{"formula": "Zr2S", "sg": "P-3m1, #164", "xc": "r2SCAN+SOC", "volume [Å³ per atom]": 20}
{"formula": "Pb7Ga2", "sg": "P-31m, #162", "xc": "optB86b-vdW", "volume [Å³ per atom]": 29}
{"formula": "V5Mn6Si", "sg": "Cmmm, #65", "xc": "PET-OMat-S (machine-learned potential)", "volume [Å³ per atom]": 12}
{"formula": "ZrNi5Pt3", "sg": "Imm2", "xc": "GGA-PBEsol", "volume [Å³ per atom]": 13}
{"formula": "wolframite-type FeMoO4", "xc": "PET-OMat-S (machine-learned potential)", "volume [Å³ per atom]": 12}
{"formula": "HfSn2S6", "sg": "C2/m, #12", "xc": "r2SCAN+D3(BJ)", "volume [Å³ per atom]": 23}
{"formula": "Cu6Zn", "sg": "R-3, #148", "xc": "GGA-PBEsol", "volume [Å³ per atom]": 12}
{"formula": "ScHfZrZn3", "sg": "I4/mmm, #139", "xc": "HSE", "volume [Å³ per atom]": 18}
{"formula": "SrZrN2", "sg": "Imma, #74", "xc": "GGA-PBEsol", "volume [Å³ per atom]": 14}
{"formula": "CsAuF6", "sg": "R-3m, #166", "xc": "PBEsol+D3", "volume [Å³ per atom]": 17}
{"formula": "Er2Ru3AuSn2", "sg": "P-4m2, #115", "xc": "PET-OMat-S (machine-learned potential)", "volume [Å³ per atom]": 19}
{"formula": "Ba5Mg4In4", "sg": "C2/m, #12", "xc": "GGA-PBEsol", "remark": "doubtful: it relaxed to a cell whose proportions differ from the given one's by over 8%", "volume [Å³ per atom]": 34}
{"formula": "ThTlAuSeS2", "sg": "Cmcm", "xc": "GGA-PBEsol", "volume [Å³ per atom]": 26}
{"formula": "RbKTlFeO4", "sg": "I-4", "xc": "HSE", "remark": "not the ground state", "volume [Å³ per atom]": 18}
{"formula": "PtAg3", "sg": "Pm-3m", "xc": "GGA-PBEsol", "volume [Å³ per atom]": 16}
{"formula": "Nb5MoSi2", "sg": "P-4m2, #115", "xc": "PET-MAD-S 1.6 (machine-learned potential)", "volume [Å³ per atom]": 16}
{"formula": "YSc2N3", "sg": "P4/nmm, #129", "xc": "MACE-MPA-0 (machine-learned potential)", "volume [Å³ per atom]": 13}
{"formula": "PdPtSi4", "sg": "Fdd2, #43", "xc": "MACE-MPA-0 (machine-learned potential)", "volume [Å³ per atom]": 16}
{"formula": "Ba4Si2SeS7", "sg": "P1, #1", "xc": "HSE", "volume [Å³ per atom]": 28}
{"formula": "ZrScTi2Ni8Al4", "sg": "I4/mmm, #139", "xc": "GGA-PBEsol", "volume [Å³ per atom]": 13}
{"formula": "Ca2ScTaO6", "sg": "Fm-3m, #225", "xc": "HSE", "volume [Å³ per atom]": 13}
{"formula": "Cd4HgSeTe4", "sg": "Imm2", "xc": "HSE", "volume [Å³ per atom]": 34}
{"formula": "BaV2F12", "sg": "P1, #1", "xc": "r2SCAN+rVV10", "volume [Å³ per atom]": 14}
{"formula": "TaNb3Sn8", "sg": "P422, #89", "xc": "r²SCAN", "volume [Å³ per atom]": 22}
{"formula": "HfMo2O8", "sg": "P-3m1", "xc": "rev-vdW-DF2", "volume [Å³ per atom]": 16}
{"formula": "SrZnOTe", "sg": "Cmc21, #36", "xc": "r²SCAN", "volume [Å³ per atom]": 24}
{"formula": "RuNi4Al5", "sg": "P4/m, #83", "xc": "MACE-MPA-0 (machine-learned potential)", "volume [Å³ per atom]": 12}
{"formula": "LuNiGa2", "sg": "Cmcm, #63", "xc": "GGA-PBEsol", "volume [Å³ per atom]": 16}
{"formula": "MgLaSn", "sg": "P4/nmm, #129", "xc": "r2SCAN+SOC", "volume [Å³ per atom]": 28}
{"formula": "Ac3La", "sg": "Pm-3m, #221", "xc": "MACE-MPA-0 (machine-learned potential)", "volume [Å³ per atom]": 43}
{"formula": "Zr4NiCu", "sg": "P4/mcc, #124", "xc": "r²SCAN", "volume [Å³ per atom]": 19}
{"formula": "Cu6AlSn", "sg": "P-6m2, #187", "xc": "PET-OMat-S (machine-learned potential)", "volume [Å³ per atom]": 13}